Cs2MnGaS4 in Fddd, #70 was studied in r²SCAN+rVV10, where its mean Bader charge (Cs) equals 0.83 e, its mean Bader charge (Mn) equals 1.22 e, its mean Bader charge (Ga) equals 1.28 e and its mean Bader charge (S) equals -1.04 e.

RhPd4Pt4 in I4/mmm, #139 was studied in r²SCAN, where its mean Bader charge (Rh) equals 0.27 e, its mean Bader charge (Pd) equals 0.08 e and its mean Bader charge (Pt) equals -0.15 e.

Within r²SCAN, Li3AlN2 in Ia-3 is found to have a mean Bader charge (Li) of 0.85 e, a mean Bader charge (Al) of 2.45 e and a mean Bader charge (N) of -2.50 e.

TaRhCu in Ama2, #40 was studied in r²SCAN, where its mean Bader charge (Ta) equals 1.36 e, its mean Bader charge (Rh) equals -1.02 e and its mean Bader charge (Cu) equals -0.35 e.

In12GeBi3 in P4/mmm, #123 was studied in r²SCAN, where its mean Bader charge (In) equals 0.11 e, its mean Bader charge (Ge) equals -0.39 e and its mean Bader charge (Bi) equals -0.29 e.

Within r²SCAN+U, CrTiNbO6 in P42nm, #102 is found to have a mean Bader charge (Cr) of 1.93 e, a mean Bader charge (Ti) of 2.42 e, a mean Bader charge (Nb) of 2.91 e and a mean Bader charge (O) of -1.21 e.

Within r²SCAN, MgAu2Zn3 in Immm is found to have a mean Bader charge (Mg) of 1.62 e, a mean Bader charge (Au) of -1.23 e and a mean Bader charge (Zn) of 0.28 e.

Within r²SCAN, BaTcH9 in P63/mmc, #194 is found to have a mean Bader charge (Ba) of 1.59 e, a mean Bader charge (Tc) of 1.02 e and a mean Bader charge (H) of -0.29 e.

Within r²SCAN, Ca2Cu4Ga3Sn in P-4m2, #115 is found to have a mean Bader charge (Ca) of 1.41 e, a mean Bader charge (Cu) of -0.50 e, a mean Bader charge (Ga) of -0.22 e and a mean Bader charge (Sn) of -0.16 e.

FeRu2O6 in P42/mnm, #136 was studied in r²SCAN+U, where its mean Bader charge (Fe) equals 1.95 e, its mean Bader charge (Ru) equals 2.05 e and its mean Bader charge (O) equals -1.01 e.

Within r²SCAN+rVV10, C2H8I2N4S2 in C2/c, #15 is found to have a mean Bader charge (C) of 1.08 e, a mean Bader charge (H) of 0.47 e, a mean Bader charge (N) of -1.30 e, a mean Bader charge (S) of -0.07 e and a mean Bader charge (I) of -0.29 e.

Within r²SCAN+rVV10, RbBiS2 in R-3m, #166 is found to have a mean Bader charge (Rb) of 0.80 e, a mean Bader charge (Bi) of 1.38 e and a mean Bader charge (S) of -1.09 e.

La2Zn4GaGe3 in P-4m2, #115 was studied in r²SCAN, where its mean Bader charge (La) equals 1.51 e, its mean Bader charge (Zn) equals -0.01 e, its mean Bader charge (Ga) equals -0.40 e and its mean Bader charge (Ge) equals -0.86 e.

Within r²SCAN, LuNi4As2 in P42/mnm, #136 is found to have a mean Bader charge (Lu) of 1.70 e, a mean Bader charge (Ni) of -0.06 e and a mean Bader charge (As) of -0.73 e.

Within r²SCAN, TiCrGaC in P-6m2 is found to have a mean Bader charge (Ti) of 1.49 e, a mean Bader charge (Cr) of 1.02 e, a mean Bader charge (Ga) of -0.70 e and a mean Bader charge (C) of -1.80 e.

Within r²SCAN, Cu4Au5Ge in P4/mmm, #123 is found to have a mean Bader charge (Cu) of 0.37 e, a mean Bader charge (Au) of -0.35 e and a mean Bader charge (Ge) of 0.26 e.

Within r²SCAN, TiV2Sb in Ama2 is found to have a mean Bader charge (Ti) of 0.95 e, a mean Bader charge (V) of 0.29 e and a mean Bader charge (Sb) of -1.53 e.

Within r²SCAN, Sr3Ca4Au4 in Immm, #71 is found to have a mean Bader charge (Sr) of 1.30 e, a mean Bader charge (Ca) of 1.23 e and a mean Bader charge (Au) of -2.21 e.

Within r²SCAN, Ir3Ga2Al in P4/mmm, #123 is found to have a mean Bader charge (Ir) of -1.35 e, a mean Bader charge (Ga) of 0.88 e and a mean Bader charge (Al) of 2.28 e.

Within r²SCAN+rVV10, Na3Ba2SrBiSb2 in Amm2, #38 is found to have a mean Bader charge (Na) of 0.77 e, a mean Bader charge (Ba) of 1.24 e, a mean Bader charge (Sr) of 1.38 e, a mean Bader charge (Bi) of -2.09 e and a mean Bader charge (Sb) of -2.04 e.

Fe2NiPt3 in P4/mmm was studied in r²SCAN, where its mean Bader charge (Fe) equals 0.78 e, its mean Bader charge (Ni) equals 0.39 e and its mean Bader charge (Pt) equals -0.65 e.

Nd3Ir in Pnma, #62 was studied in r²SCAN, where its mean Bader charge (Nd) equals 0.81 e and its mean Bader charge (Ir) equals -2.42 e.

Within r²SCAN, FeCo2Ir in P4/mmm, #123 is found to have a mean Bader charge (Fe) of 0.47 e, a mean Bader charge (Co) of 0.21 e and a mean Bader charge (Ir) of -0.88 e.

Ba6Bi2SbAt3 in C2/m, #12 was studied in r²SCAN+rVV10, where its mean Bader charge (Ba) equals 1.33 e, its mean Bader charge (Bi) equals -1.81 e, its mean Bader charge (Sb) equals -1.86 e and its mean Bader charge (At) equals -0.82 e.